ordered Ga₀.₅Al₀.₂₅In₀.₂₅Sb in Pm / DFT-HSE06 (remark: doubtful: it includes the strain energy of another functional's geometry) / mixing energy relative to GaAlSb₂ and GaInSb₂ in the R3m structure 2.527 meV atom⁻¹